{"compound": "Zn6S5Se", "space_group": "Pmm2", "method": "PET-MAD-S 1.6 (machine-learned potential)", "E_f [eV/atom]": -0.99}
{"compound": "Sn2Ge2SSe3", "space_group": "R3m", "method": "DFT-r2SCAN", "E_f [eV/atom]": -0.28}
{"compound": "Be2HgZn3O6", "space_group": "P3m1", "method": "DFT-PBEsol", "E_f [eV/atom]": -1.54}
{"compound": "MgLuCu2", "space_group": "Fm-3m", "method": "DFT-HSE06", "E_f [eV/atom]": -0.18}
{"compound": "Co3Ag2Al", "space_group": "C2/m", "method": "rev-vdW-DF2", "remark": "doubtful: it includes the strain energy of another functional's geometry", "E_f [eV/atom]": 0.16}
{"compound": "FrCdI3", "space_group": "Pm-3m", "method": "DFT-HSE06", "E_f [eV/atom]": -1.13}
{"compound": "CuSn2", "space_group": "Fm-3m", "method": "rSCAN", "E_f [eV/atom]": 0.11}
{"compound": "KAlTe2", "space_group": "C2/c", "method": "SevenNet-l3i5 (machine-learned potential)", "E_f [eV/atom]": -0.83}